DFT results

formula & system & theory & remark & shortest bond from adsorbate N to surface Si [Å] & largest adsorption-induced change in Si-N bond length [Å] & largest adsorption-induced change in C-N bond length [Å] & largest adsorption-induced change in Si-H bond length [Å] \\
\hline
SiH3(NMe2) adsorbed on bare β-Si3N4(10-10) & coverage 0.76 per nm², intact & r2SCAN+rVV10 & at best metastable, as a reacted form is lower in r2SCAN+rVV10 & 1.87 & 0.140 & 0.050 & -0.012 \\